Simulation summary

## ScInGa₂O₆ (scandium indium gallium oxide) [P3̄m1, No. 164], -3% (101̄0) biaxial strain, out-of-plane dimension fixed
DFT (PBE) results
elastic strain energy: 27.31 meV atom⁻¹
average of the two in-plane principal stresses (tension taken as positive): -13.30 GPa

## hawleyite (CdS), +1.5% shear deformation between [001] and [110]
Stillinger-Weber (force field) results
elastic strain energy: 0.813 meV atom⁻¹
shear stress τ: 0.697 GPa

## As₂Te₃ [C2/m, No. 12], +1.6% axial strain in the [100] direction
PBEsol+D3 results
elastic strain energy: 1.164 meV atom⁻¹
uniaxial tensile stress (negative in compression): 0.798 GPa

## GeSb₂Se₂Te₂, 2D form, +0.75% uniaxial strain along the shortest lattice vector
rVV10 results
elastic strain energy: 0.276 meV atom⁻¹
uniaxial stress as force per unit width (positive for tension): 0.546 N/m

## LiAgCl2 [R-3m], +1.6% uniaxial strain along [1-100], other dimensions held
SevenNet-l3i5 (machine-learned potential) results
elastic strain energy: 0.731 meV atom⁻¹
uniaxial tensile stress (negative in compression): 0.725 GPa

## Ga₄N₂PAs [I4̄2m, No. 121], +3% (110) biaxial strain, out-of-plane dimension fixed
DFT (PBEsol) results
elastic strain energy: 21.68 meV atom⁻¹
average of the two in-plane principal stresses (tension taken as positive): 6.833 GPa

## ordered Cd₀.₅Hg₀.₅Se [P4̄m2, No. 115], (001)-plane biaxial strain: -1%
r2SCAN meta-GGA results
elastic strain energy: 0.775 meV atom⁻¹
average of the two in-plane principal stresses (tension taken as positive): -0.409 GPa

## SiO2 [Pna21], +3% uniaxial strain along [001]
Tersoff (force field) results
elastic strain energy: 4.189 meV atom⁻¹
uniaxial tensile stress (negative in compression): 2.927 GPa

## BaSrTi2O6 [P4/mmm], +4.5% shear strain between [110] and [001]
MACE-MPA-0 (machine-learned potential) results
elastic strain energy: 9.151 meV atom⁻¹
shear stress τ: 5.141 GPa

## Mo4S5Te3 [Pm], +1% uniaxial strain along [010]
PBE+D3(BJ) results
elastic strain energy: 0.966 meV atom⁻¹
uniaxial tensile stress (negative in compression): 1.706 GPa

## smithsonite (ZnCO₃) [R3̄c, No. 167], (101̄0)-plane biaxial strain: -1%
DFT (PBE) results
elastic strain energy: 1.379 meV atom⁻¹

## InGaS3 [R3c], +1.5% biaxial strain in the (0001) plane
SevenNet-l3i5+D3(BJ) (machine-learned potential) results
elastic strain energy: 4.754 meV atom⁻¹
average of the two in-plane principal stresses (tension taken as positive): 2.446 GPa